## amorphous SiO2 with 4.1 OH per nm², reaction O-H* + Ru(EtCp)2 → O-Ru(EtCp)* + EtCpH (Ru(EtCp)2 = bis(ethylcyclopentadienyl)ruthenium) at a full inhibitor layer of 1,2,4-triazole (bound by triazole + OH* → C2H2N3* + H2O; 3.4 per nm²), less one molecule per cell,, 1.45 nm² cell, gas at 10 Pa
transition-state theory on r2SCAN+rVV10 results
remark: not checked against measurements; one patch of a glass that a learned potential made; the slab has a lower form; with estimated vibrations
log10 A (s⁻¹) for desorption of the gaseous product at 250 °C: 20.5